DFT results

Q: What does rev-vdW-DF2 give for the reaction CH3CH2OH* → CH3CHOH* + H* on Ru(0001) precovered with 1.9 (EtCp) per nm² (1.59 nm² cell)?
A: The d_TS(C-H), breaking bond is 1.49 Å, the modulus of the imaginary harmonic frequency of the transition structure on a rigid slab is 947 1/cm, the net adsorbate charge at the transition state from Bader analysis is -0.18 e and the ΔZPE‡ (forward) is -0.18 eV.